Calculated properties

| formula | symmetry | method | reciprocal of the direction-averaged inverse hole effective mass [m₀] |
|---|---|---|---|
| CaBeO4 | P21/c | PBEsol+D3 | 2.348 |